crystal; symmetry; system; theory; remark; net spin magnetic moment per cell [Bohr magnetons]; largest local magnetic moment (spin contribution) [Bohr magnetons]
cubic Cs₂InCrBr₆; Fm-3m; neutral Br vacancy defect (VBr), simulation box of 30 atoms; GGA-PBEsol; not the ground state; 10; 3.509
tetragonal UPS; P4/nmm; neutral S-on-P antisite defect (SP), simulation box of 24 atoms; HSE; -; 18.58; 2.153
α-SrGeP₂O₈; -; neutral H interstitial (Hᵢ), simulation box of 48 atoms; r2SCAN+D3(BJ); -; 1; 0.247
InAl3N4; Pm; neutral N vacancy (site 3 of 8), 32-atom cell; r²SCAN; -; 1; 0.088
orthorhombic In₂SnMoO₈; Cmmm; neutral Mo-on-In antisite defect (MoIn), simulation box of 24 atoms; TASK; -; 1; 0.974
tetragonal ordered HgS₀.₂₅Te₀.₇₅; P-4m2; Sb on the Te site (SbTe) (site 2 of 2), 8.33% Sb doping; r²SCAN; doubtful: the moment doesn't fit the electron count, so bands are partly filled on this k-mesh; 0.753; 0.129
Na2MgC2O6; R-3; neutral Mg vacancy, 44-atom cell; DFT-LDA; -; 2; 0.120
tetragonal ordered In₀.₂₅Ga₀.₂₅Al₀.₅N; P-42c; C on the N site (CN), 1/16 substitution; r²SCAN; -; 1; 0.410
eta-uranyl oxide; -; Nb on the U site (NbU), 1/8 substitution; PBEsol+U; -; 1; 0.554
CdI2-type silicon disulfide; P-3m1; Nb on the Si site (NbSi), 1/9 substitution; optPBE-vdW; -; 0.994; 0.477
orthorhombic Sc₃In₂AlN₆; Pmm2; Ti on the Sc site (TiSc) (site 2 of 3), 1/12 substitution; r2SCAN+D3(BJ); doubtful: the moment doesn't fit the electron count, so bands are partly filled on this k-mesh; 0.704; 0.284
tetragonal Al₂CS; P-4m2; Hg on the Al site (HgAl), 1/16 substitution; GGA-PBEsol; doubtful; 0.329; 0.040
monoclinic Zn₃Mo₂O₉; P2₁/m; In on the Mo site (InMo) (site 2 of 2), 1/4 substitution; GGA-PBEsol; -; 3; 0.607
monoclinic ordered Hf₀.₇₅Zr₀.₂₅O₂; Pm; neutral Zr vacancy defect (VZr), simulation box of 48 atoms; r2SCAN+D3(BJ); -; 4; 0.815
rhombohedral Sc₂C₃N₆; R-3c; B on the C site (BC), 1/12 substitution; r²SCAN; -; 1; 0.238
LuWO4Cl; P-1; neutral Cl vacancy, 42-atom cell; mBEEF; -; 1; 0.223